{"formula": "Hf3PtS4Te4", "sg": "P2/m", "case": "+1% biaxial strain in the (100) plane", "xc": "rev-vdW-DF2", "cell volume per atom [Å³ per atom]": 26}
{"formula": "Nb7Ta4", "sg": "P-1, triclinic", "xc": "r2SCAN meta-GGA", "cell volume per atom [Å³ per atom]": 18}